Task: estimate the r²SCAN+U result for Fe2O9Sr3Ti [#164].
Answer: energy of formation -2.63 eV per atom

Task: estimate the DFT-r2SCAN result for Ni2ScSn2Zr [#160].
Answer: energy of formation -0.69 eV per atom